DFT results

- Zr5TaRh6 (C2/m): r²SCAN elastic modulus c44 79.1 GPa, elastic modulus c55 45.0 GPa, elastic modulus c66 95.9 GPa, elastic modulus c15 8.2 GPa, elastic modulus c25 -5.3 GPa, elastic modulus c35 0.1 GPa
- NaMg3AlMo5O20 (P-1): r²SCAN elastic modulus c24 3.4 GPa, elastic modulus c25 -0.7 GPa, elastic modulus c26 9.2 GPa, elastic modulus c34 -9.2 GPa, elastic modulus c35 -3.3 GPa, elastic modulus c36 0.5 GPa
- RbTlSiS3 (C2/m): r2SCAN+rVV10 elastic modulus c11 33.8 GPa, elastic modulus c12 6.8 GPa, elastic modulus c13 14.6 GPa, elastic modulus c22 49.1 GPa, elastic modulus c23 8.0 GPa, elastic modulus c33 52.0 GPa
- (C2H10N2)(C4H2O4) (P-1): r2SCAN+rVV10 elastic modulus c24 3.7 GPa, elastic modulus c25 8.0 GPa, elastic modulus c26 2.5 GPa, elastic modulus c34 -0.6 GPa, elastic modulus c35 5.9 GPa, elastic modulus c36 -3.9 GPa
- CaRh4Ga8 (I4/mmm): r²SCAN elastic modulus c11 234 GPa, elastic modulus c12 89.9 GPa, elastic modulus c13 77.3 GPa, elastic modulus c33 254 GPa, elastic modulus c44 62.6 GPa, elastic modulus c66 49.9 GPa
- C9H9NO4 (P-1): r2SCAN+rVV10 elastic modulus c45 1.3 GPa, elastic modulus c46 0.6 GPa, elastic modulus c56 -0.3 GPa
- Mg2SnS (R-3m): r²SCAN elastic modulus c11 106 GPa, elastic modulus c12 40.8 GPa, elastic modulus c13 25.1 GPa, elastic modulus c33 157 GPa, elastic modulus c44 37.4 GPa, elastic modulus c14 1.7 GPa
- HfZr2N3 (Immm): r²SCAN elastic modulus c44 128 GPa, elastic modulus c55 228 GPa, elastic modulus c66 130 GPa
- VAgSb (P4/nmm): r²SCAN elastic modulus c11 129 GPa, elastic modulus c12 45.2 GPa, elastic modulus c13 42.0 GPa, elastic modulus c33 147 GPa, elastic modulus c44 11.6 GPa, elastic modulus c66 34.9 GPa
- K3HS2O8 (C2/c): r²SCAN elastic modulus c46 6.0 GPa
- La3Ga2Ge3 (Cmcm): r²SCAN elastic modulus c11 134 GPa, elastic modulus c12 38.9 GPa, elastic modulus c13 38.2 GPa, elastic modulus c22 122 GPa, elastic modulus c23 46.1 GPa, elastic modulus c33 138 GPa
- Heusler Ru2TiAl (Fm-3m): r²SCAN elastic modulus c11 358 GPa, elastic modulus c12 161 GPa, elastic modulus c44 97.6 GPa
- MgMnPdPt (I-4m2): r²SCAN elastic modulus c11 203 GPa, elastic modulus c12 85.6 GPa, elastic modulus c13 125 GPa, elastic modulus c33 165 GPa, elastic modulus c44 85.2 GPa, elastic modulus c66 70.4 GPa
- LaRhAl4Si2 (P4/mmm): r²SCAN elastic modulus c11 181 GPa, elastic modulus c12 68.7 GPa, elastic modulus c13 66.1 GPa, elastic modulus c33 191 GPa, elastic modulus c44 70.5 GPa, elastic modulus c66 36.4 GPa
- Sr13Mg2 (P-1): r²SCAN elastic modulus c11 25.2 GPa, elastic modulus c12 7.5 GPa, elastic modulus c13 6.8 GPa, elastic modulus c22 22.2 GPa, elastic modulus c23 10.5 GPa, elastic modulus c33 20.6 GPa
- Sc2(SeO4)3 (P21/c): r²SCAN elastic modulus c46 -3.5 GPa